DFT results

Task: estimate the AM05 result for NiCuMoTi3 (I4/mmm, no. 139) (remark: doubtful: it includes the strain energy of another functional's geometry).
Answer: Ti3MoCu2–Ti3MoNi2 mixing energy (P4/mmm endmembers as reference) 3.126 meV atom⁻¹